Simulation summary

Q: What does PBEsol give for a triangular Ti island of 6 atoms on the (0001) surface of Ti [P6_3/mmc] (unreconstructed, one layer high on the crystal's own sites, 6×6 cell, bounded by B steps (triangular microfacets))?
A: The workfunction is 3.9 eV.

Task: estimate the RPBE on rescaled PBEsol geometries result for the NiSi2(5 9 7) surface (fluorite structure, unreconstructed, terrace ending in a whole Si-Ni-Si layer, vicinal to (111), third lowest-energy edge termination in PBEsol at midway chemical potentials, whose least coordinated atom is Ni with 4 neighbours, with 1 fewer Si atom per period than the crystal and its terraces would have) (remark: not checked against measurements).
Answer: workfunction 4.5 eV

Task: estimate the r2SCAN+rVV10 result for Pt(111) under 1.5% biaxial tensile strain (remark: the slab's magnetism may be an artefact).
Answer: workfunction 5.8 eV

Q: What does r2SCAN give for the Cu3Au(1 1 1) surface [Pm-3m] (L12 structure, 17.2 Å slab, relaxed in the 1×1 cell, cut between atomic planes 2.16 Å apart, with Cu and Au outermost on both sides)?
A: The workfunction is 4.9 eV.